Compound & Space group & Functional & Remark & Result \\
\hline
KNa3Zr2Se6 & C2/m & r2SCAN+rVV10 & - & minimum Zr–Se interatomic distance 2.69 angstrom; minimum Na–Se interatomic distance 2.80 angstrom; minimum K–Se interatomic distance 3.10 angstrom \\
SrCaSe2 & P4/mmm & r2SCAN+rVV10 & - & mean Sr Bader volume 18.5 Å³; mean Ca Bader volume 14.7 Å³; mean Se Bader volume 39.9 Å³ \\
Ba2Ag2In3 & C2/m & r2SCAN & - & ε$_{2}$ at 3 eV excluding the intraband (Drude) term 11; ε$_{2}$ at 5 eV excluding the intraband (Drude) term 3.5 \\
Ag2CoCl4 & I-42m & r2SCAN+U+rVV10 & - & E$_{form}$ -0.73 eV atom⁻¹ \\
hexagonal CeRh$_{6}$Ge$_{4}$ & P$\bar{6}$m2 & r2SCAN & - & Ce 5d projected DOS at the Fermi level (states/eV per Ce atom) 0.29; Ce 4f projected DOS at the Fermi level (states/eV per Ce atom) 2.79; Rh 4d projected DOS at the Fermi level (states/eV per Rh atom) 0.40; Ge 4s projected DOS at the Fermi level (states/eV per Ge atom) 0.040; Ge 4p projected DOS at the Fermi level (states/eV per Ge atom) 0.13 \\
monoclinic NbV$_{3}$Te$_{8}$ & Cm & r2SCAN+rVV10 & - & density of states at the Fermi energy including spin-orbit interaction 0.33 per eV per atom \\
orthorhombic Mg$_{4}$Ru$_{5}$P$_{2}$ & Pbam & r2SCAN & - & bare conduction-electron plasma energy E$_{p}$ 3.69 eV; smallest principal Drude plasma energy ħω_p 2.30 eV; lowest-energy plasmon 20.28 eV; solar absorptance α$_{s}$ (opaque) 50 %; daylight transmittance of a 10 nm film 32 %; width of the energy range where the principal components of Re ε differ in sign 0.00 eV \\
rhombohedral Ni$_{3}$Ga$_{2}$ & R$\bar{3}$m & r2SCAN & metallic, and in good metals electrons carry most of the heat & bulk/shear modulus ratio 3.11; longitudinal speed of sound 5.35 km s⁻¹; shear wave velocity 2.54 km s⁻¹; average sound speed v$_{avg}$ 2.85 km s⁻¹; T$_{Debye}$ 375 K; glass limit of κ$_{lat}$ 1.1 W/mK \\
cubic Ti$_{3}$VN & Pm$\bar{3}$m & r2SCAN & - & mean Ti Bader volume 12.2 Å³; mean V Bader volume 21.4 Å³; mean N Bader volume 11.4 Å³ \\
triclinic ZnAu$_{2}$(CN)$_{8}$·8H$_{2}$O & P$\bar{1}$ & r2SCAN+rVV10 shifted to the HSE06 gap & - & n$_{∞}$ 1.61; electronic dielectric constant 2.59; refractive index at a wavelength of 589 nm 1.63; long-wavelength refractive-index anisotropy 0.199; birefringence at a wavelength of 589 nm 0.210; reciprocal dispersive power 47 \\
orthorhombic CuNiPdO$_{4}$ & Imma & HSE06 & - & calculated band-gap energy 0.76 eV \\
CaAg(SeO3)2 & C2/c & r2SCAN & - & band gap pressure coefficient 4.9 meV/GPa; calculated volume deformation potential of the band gap a$_{V}$ -0.23 eV; calculated derivative of the smallest direct gap with respect to ln V -0.31 eV; normalized volume derivative of the magnetic moment, (V/M)(dM/dV) -0.08; hydrostatic bulk modulus 47.2 GPa \\
monoclinic ordered SrSe$_{0.2}$S$_{0.8}$ & C2/m & r2SCAN+rVV10 & - & elastic stiffness C46 -10.1 GPa \\
cubic Li$_{2}$AgSn & F$\bar{4}$3m & r2SCAN & - & lightness (L*) 64; CIE a* 58; b* value 11; CIELAB chroma 59 \\
orthorhombic TlGdMnSe$_{3}$ & Cmcm & r2SCAN+rVV10 & - & E$_{form}$ -1.32 eV atom⁻¹ \\
SrCaPd & P21/c & r2SCAN & - & Re(ε) at 633 nm -7.0; imaginary part of the relative permittivity at 633 nm 7.8 \\